LDA run on K4Pd2H6BrCl [Imm2] (remark: doubtful: it includes the strain energy of another functional's geometry) finished: ΔE_mix vs. Amm2 K2PdH3Cl and Amm2 K2PdH3Br = 0.676 meV per atom